DFT results

When CdSbO₃ [R3, rhombohedral] is calculated with HSE, the theoretical widest gap near the Fermi level is 2.229 eV and the theoretical gap between filled and empty levels is 2.229 eV.
We ran MGGAC on a (110)-oriented surface of SrMgGe₃ [Cmcm, orthorhombic] (8.5 Å film) and found that its work function is 2.90 eV.
When Sb substituting for Si in ThSiSe [I4/mmm] (1 in 10) is calculated with HSE, the density of states within about 0.4 eV of the Fermi level is 0.161 states/eV per atom.
We ran GGA-PBEsol on Ga2BAs2Sb [Imm2] and found that its formation energy is -0.06 eV per atom.